DFT results

| compound | system | functional | net Bader charge of the molybdenum atom in the ground state [e] | atoms-in-molecules (AIM) charge on Mo with the core vacancy present and its charge counted [e] |
|---|---|---|---|---|
| bare Mo(110) | surface Mo atom (bonded to 10 Mo, and to C of the adsorbate; level with the adsorbate-free surface's top heavy atom) beside intact adsorbed HCOOH, coverage 0.89 per nm² | r²SCAN on r²SCAN+rVV10 geometries | 0.20 | -0.26 |